DFT results

Q: What does PBEsol+DMFT give for the In_Sb defect (3-fold site) in kagome metal potassium vanadium antimonide (sublattice concentration 1/15)?
A: The largest lasting moment of a d shell in the paramagnet is 0.321 μB and the largest instantaneous moment of a d shell is 1.917 μB.